formula; case; theory; remark; energy of reactive adsorption from the gas phase, negative for exothermic adsorption [eV]
TaCl5 adsorbed at the bare (001) face of monoclinic HfO2; coverage 0.95 per nm², reacted: split into TaCl4 (on Hf and O) and Cl (on Hf), 1 Ta-Cl bond opened; HSE06-D3//r²SCAN+rVV10; "not checked against measurements; the surface is metastable, as it has a lower form; other products may be lower"; -4.95